Q: What does HSE06 give for O7SrTa2Tl2 (#12)?
A: The theoretical E_g^dir is 3.71 eV, the theoretical energy gap including spin-orbit interaction is 2.79 eV and the theoretical lowest direct energy gap with spin–orbit effects is 3.68 eV.